Compound & Symmetry & Case & Theory & Remark & Result \\
\hline
BaPtSeO6 & P312 & - & GW (G0W0 from HSE06) & - & theoretical min. direct gap 4.748 eV \\
lutetium gold oxide (LuAuO2) & P63/mmc, no. 194 & - & GGA-PBEsol & - & lowest zone-center optical phonon frequency (negative if imaginary) 22.10 cm^-1; relative permittivity εr (electronic contribution, averaged over directions) 6.117; n∞ (orientational average) 2.473 \\
TaMoIr2 intermetallic & I-4m2, no. 119 & at the lattice parameters of TaFeIr2 & GGA-PBEsol & - & D(E) averaged from about 0.2 eV below to about 0.2 eV above EF 0.785 states/eV per atom; mean carrier speed at the Fermi energy 4.719 10⁵ m/s \\
CaInSCl & R3m, no. 160 & - & optPBE-vdW & - & hole conductivity effective mass (directional harmonic mean) 0.804 m_e \\
cadmium selenide (CdSe) & R3m, no. 160 & ε_[1-100] = -3%, uniaxial & GGA-PBEsol & - & lowest zone-center optical phonon frequency (negative if imaginary) 22.99 cm^-1 \\
YTaAl intermetallic & P4/nmm, no. 129 & - & HSE & - & V/N 22.6 Å³/atom \\
MgAgNiAl intermetallic & F-43m, no. 216 & - & r²SCAN & - & D(E) averaged from about 0.2 eV below to about 0.2 eV above EF 0.357 states/eV per atom; mean carrier speed at the Fermi energy 9.009 10⁵ m/s; polarization-averaged intraband plasma energy 7.332 eV; direction-averaged ρλ 8.536 10⁻¹⁶ Ω m² \\
Zr3Zn intermetallic & Pmmm, no. 47 & - & HISS & - & V/N 21.0 Å³/atom \\
Cd3InAlS6 & R3m & - & PET-OMat-S+D3(BJ) (machine-learned potential) & - & formation enthalpy -0.67 eV atom⁻¹ \\
Ta2CrIr intermetallic & P4/mmm, no. 123 & ε_biax = -3.6% in the (001) plane & PET-OMAD-S (machine-learned potential) & - & strain energy 25.34 meV atom⁻¹; direction-averaged in-plane stress σip (positive for tension) -6.152 GPa \\
barium manganese lead germanide (BaMn2PbGe) & Cmcm, no. 63 & - & optB88-vdW & not the ground state & theoretical band gap 0.00 eV \\
Cs2TaOBr4Cl & I4mm, no. 107 & - & DFT-LDA & doubtful & hole conductivity effective mass (directional harmonic mean) 0.820 m_e \\
TaIrCu2 & I4/mmm & - & PET-MAD-S 1.6 (machine-learned potential) & - & bulk modulus K 207 GPa \\
Al4AsSb3 & Pmm2, no. 25 & - & GGA-PBEsol & - & V/N 27.5 Å³/atom \\
gallium bromide (GaBr2) & C2/m, no. 12 & - & DFT-LDA & doubtful: it relaxed to a cell whose proportions differ from the given one's by over 8% & lowest zone-center optical phonon frequency (negative if imaginary) 30.05 cm^-1 \\
MgHg2ZnS4 & R3m & - & GGA-PBEsol & - & V/N 23.0 Å³/atom \\